Computed values

r²SCAN gives Li1 Se8 Sn4 in R-3m a calculated density of 5.50 g/cm^3, a decomposition energy (negative if stable) of 22 meV per atom, a crystal binding energy relative to isolated atoms of 3.21 eV/atom and a total density of states (TDOS) at EF of 0.19 per eV per atom.

r²SCAN predicts that Mo2 N1 Sn1 Ta1 in P4/nmm has a calculated density of 10.80 g/cm^3, a decomposition energy (negative if stable) of 146 meV per atom, a crystal binding energy relative to isolated atoms of 5.85 eV/atom and a total density of states (TDOS) at EF of 0.46 per eV per atom.

r²SCAN gives Mg1 N5 Sc1 Ti2 Zr1 in R3m a calculated density of 5.14 g/cm^3, a decomposition energy (negative if stable) of 47 meV per atom, a crystal binding energy relative to isolated atoms of 6.30 eV/atom and a total density of states (TDOS) at EF of 0.27 per eV per atom.

r2SCAN+rVV10 predicts that HgSn13Se26 in P-1 has a calculated density of 5.89 g/cm^3, a decomposition energy (negative if stable) of 13 meV per atom, a crystal binding energy relative to isolated atoms of 3.32 eV/atom and a total density of states (TDOS) at EF of 0.10 per eV per atom.

r²SCAN gives SrCo4Si2 in P4/nmm a calculated density of 5.68 g/cm^3, a decomposition energy (negative if stable) of 7 meV per atom, a crystal binding energy relative to isolated atoms of 4.61 eV/atom and a total density of states (TDOS) at EF of 0.37 per eV per atom.

r2SCAN+rVV10 predicts that Ta2S in P4/ncc has a calculated density of 12.01 g/cm^3, a decomposition energy (negative if stable) of 78 meV per atom, a crystal binding energy relative to isolated atoms of 7.25 eV/atom and a total density of states (TDOS) at EF of 0.64 per eV per atom.

r²SCAN gives Al7 Pd16 Y6 in Fm-3m a calculated density of 8.01 g/cm^3, a decomposition energy (negative if stable) of 4 meV per atom, a crystal binding energy relative to isolated atoms of 4.94 eV/atom and a total density of states (TDOS) at EF of 0.58 per eV per atom.

r²SCAN predicts that Ir3 P3 Pt5 in R3m has a calculated density of 16.20 g/cm^3, a decomposition energy (negative if stable) of 90 meV per atom, a crystal binding energy relative to isolated atoms of 5.77 eV/atom and a total density of states (TDOS) at EF of 0.35 per eV per atom.